Computed values

* hexagonal NbSi2 in P6_222, no. 180, freestanding [0001]-oriented nanowire, 0.87 nm in diameter,, 27 atoms per unit cell, composition Nb9Si18, T = 300 K, transport along the wire axis: PBEsol on rescaled r²SCAN geometries (remark: not checked against measurements; partly reconstructed from the ideal cut; functionals differ widely on its moments; very sensitive to the Fermi level) ballistic conductance G with a rigid -0.2 eV shift of the Fermi level 1.48 G₀, ballistic conductance G with a rigid -0.1 eV shift of the Fermi level 0.713 G₀, ballistic conductance G with a rigid +0.1 eV shift of the Fermi level 1.70 G₀, ballistic conductance G with a rigid +0.2 eV shift of the Fermi level 2.23 G₀
* gallium zinc oxide (amorphous, 2 Ga per 1 Zn), Ga atom (bonded to 4 O; 2.71 Å from the defect) at interstitial H (charge -1; as a hydroxyl; nearest metals Ga at 2.5 Å, Zn at 2.5 Å, Ga at 2.5 Å, Ga at 2.7 Å and Ga at 2.8 Å): LAK on r²SCAN geometries (remark: such values missed their lab check; a learned potential made the glass; metals trap two of the electrons) ⁷¹Ga quadrupolar coupling constant C_Q -13.7 MHz
* pre-reaction complex for the gas-phase abstraction reaction IrH(CO)4 + O → Ir(CO)4 + OH, on the triplet surface: PBE0-D3(BJ)//ωB97X-D3(BJ) (remark: not checked against measurements; strong spin-orbit coupling is left out) H(298 K) − ΣH(free reactants, 298 K) -27.4 kJ/mol
* hydroxylated α-Al2O3(0001) (15.3 bridging OH nm⁻²), reaction O-H* + (O)2Ta(NtBu)(NEt2)* → (O)3Ta(NtBu)* + HNEt2 (later ligand exchange; following O-H* + Ta(NtBu)(NEt2)3 → O-Ta(NtBu)(NEt2)2* + HNEt2 and then O-H* + O-Ta(NtBu)(NEt2)2* → (O)2Ta(NtBu)(NEt2)* + HNEt2; the grafted Ta is bonded to two O and one OH of the surface), simulation cell of area 1.37 nm²: transition-state theory on r²SCAN+rVV10 (remark: this method missed its lab check on barriers; the products lie above the transition state) log_10 of the elementary rate constant k in s⁻¹ for passage over the barrier at T = 100 °C 10.5, log_10 of the elementary rate constant k in s⁻¹ for passage over the barrier at T = 200 °C 11.0, log_10 of the elementary rate constant k in s⁻¹ for passage over the barrier at T = 300 °C 11.3, log_10 of the elementary rate constant k in s⁻¹ for passage over the barrier at T = 400 °C 11.6
* Al(CH3)3 on the Al/Cu-terminated (101) facet of the θ phase of CuAl2: rev-vdW-DF2 (remark: some starts fell apart, so it may be short-lived) adsorption zero-point energy difference, adsorbed minus free state 0.02 eV, net atoms-in-molecules (AIM) charge of the adsorbate -0.16 e, adsorbate-induced work function change, one adsorbate per 1.41 nm² -0.11 eV, largest harmonic frequency of the adsorbed species 3006 cm⁻¹
* coherent, periodic (001) multilayer of perovskite-phase BaTiO3 and BaZrO3, 1/1 SL, fully relaxed, orthorhombic Amm2: r²SCAN+rVV10 (remark: not checked against measurements) ECN of Ti 4.4, maximum Ti displacement from the ideal position 0.24 Å, mean bond distance around Zr 2.088 Å, minimum bond length around Zr 2.064 Å, ECN of Zr 6, maximum Zr displacement from the ideal position 0.06 Å
* (0001)-oriented hexagonal La2O3 with a hydroxylated surface (OH coverage: 10.0 nm⁻²), band of the O-H stretch of weakly hydrogen-bonded OH bonded to three La (2 modes per cell) at the reacting site after the step O-H* + MoO2Cl2 → O-MoO2Cl* + HCl, simulation cell of 1.2 nm²: r²SCAN+rVV10 (remark: one of several forms of this termination; the product may have lower forms) mean bond length ⟨r⟩ of the stretching bonds 0.964 Å, Cartesian interatomic force constant along the bond 48.9 eV/Å², r(H···Cl/O) hydrogen bond 2.59 Å
* substitutional Zr atom in the top layer of Rh(110): rev-vdW-DF2 (remark: this method missed its lab check on pure metals) E_sub (Zr replacing Rh, solid Zr and Rh as references) -2.80 eV, segregation energy relative to the equivalent site 5.2 Å below the surface (negative if this site is favored) -0.61 eV
* monoclinic HfO2 in P21/c, Mg on Hf's site next to W on Hf's site, charge -2, spin 1, about C1 symmetry, nucleus: O with 1 Hf at 1.99 Å, 1 W at 2.00 Å and 1 Mg at 2.03 Å, 2.0 Å from the atom with the most spin: HSE06 hybrid DFT isotropic part of the ¹⁷O hyperfine tensor -0.55 MHz, ¹⁷O dipolar hyperfine coupling T (A∥ = a_iso + 2T) -2.41 MHz, ¹⁷O CQ -2.42 MHz, asymmetry parameter of the electric-field-gradient (EFG) tensor 0.52, Voronoi atomic spin population ρ 0.050 electrons, p-orbital spin population in the atom's PAW sphere 0.011 electrons
* rock-salt MgO, complex of F on the O site and interstitial H, charge +1, spin 1/2, about C3v symmetry, nucleus: Mg with 1 H at 1.90 Å and 5 O at 1.99 to 2.16 Å, 1.9 Å from the atom with the most spin, mean of 3 alike: HSE06 hybrid DFT (remark: this charge is never the stable one; the isotropic part lacks core polarization) ²⁵Mg principal hyperfine coupling constant of smallest magnitude 0.87 MHz, ²⁵Mg HFC principal component Aii (middle in magnitude) 1.00 MHz, largest-magnitude ²⁵Mg A-tensor eigenvalue -1.78 MHz
* HfO2:(Sc,V) in the polar Pca2₁ phase, on 3.12% and 3.12% of cation sites respectively, unstressed, disorder represented by a single Hf30ScVO64 quasirandom cell: DFT-LDA (remark: not checked against measurements) unit-cell edge length a 5.184 Å, cell parameter b 4.965 Å, c-axis lattice parameter 4.992 Å
* AlAs (F-43m) with Si on 6.25% of the As sites (1.4×10²¹ cm⁻³), periodic array of neutral dopants, at the undoped r2SCAN lattice, no spin-orbit coupling: r2SCAN meta-GGA (remark: not checked against measurements) penetration of the Fermi level into the valence band 0.180 eV, distance of the Fermi level below the bottom of the conduction band 1.810 eV
* the reaction AlH(acac)* → Al(acac)* + H* on Al-terminated Ni2Al3(10-11), acac: acetylacetonate: r²SCAN+rVV10//rev-vdW-DF2 (remark: this method puts whole depositions too far uphill) reaction energy E_rxn, non-interacting separate adsorbates 0.41 eV
* bare bixbyite Y2O3(111), S atom (in C2H5S; bonded to C, and to 3 Y of the surface) of reacted EtSH (split into C2H5S (on Y) and H (on O)), coverage 0.52 per nm²: HSE06 ΔSCF on r²SCAN+rVV10 geometries (remark: its lab check passed, but had no case like this; other products may be lower) EB(S 2p3/2) (adsorbate-free surface E_vac = 0, calibrated to one experimental line) 166.32 eV
* alpha-quartz SiO2, complex of Sn on the Si site and interstitial Cu, charge +2, spin 1/2, about C1 symmetry, nucleus: O with 2 Si at 1.65 to 1.67 Å and 1 Cu at 2.22 Å, 2.22 Å from the atom with the most spin: r²SCAN on HSE06 geometries (remark: the sign means little, as η is near 1) ¹⁷O CQ -4.31 MHz
* the reaction Co(acac)3* → Co(CH3C(O)CHC(CH2)O)(acac)2* + H* on Co/Si-terminated CoSi(100) precovered with 10.2 H per nm², 1.56 nm² cell, acac: acetylacetonate: r²SCAN+rVV10//rev-vdW-DF2 (remark: the same calculation in rev-vdW-DF2 missed its lab check on clean surfaces' barriers; the slab's lower magnetic state isn't used) forward activation barrier from the adsorbed reactant 0.92 eV, apparent activation energy relative to the gas-phase reactant 0.15 eV